| Formula | Space group | Case | Theory | Average volume per atom [A^3/atom] |
|---|---|---|---|---|
| HfO₆Pb₂Zr | P4/mmm | - | DFT (PBE) | 14.5 |
| AlGaP₂ | P4̄m2 | +0.5% biaxial strain in the (001) plane | GFN1-xTB (tight binding) | 22.0 |